First-principles data

Ca6ZrSe8 (Fm-3m) (-1.2% biaxial strain in the (111) plane) was studied in DFT (PBEsol), where its ε(0) equals 14.